Computed values

## low-density amorphous structure of InGaZnO4 at 5.24 grams per cubic centimetre, Ga atom (bonded to 4 O at 1.84 to 1.88 Å), defect-free, quenched sample 8
LAK on r²SCAN geometries results
remark: such values missed their lab check; a learned potential made the glass
nuclear quadrupole coupling constant C_Q of ⁷¹Ga: 11.1 MHz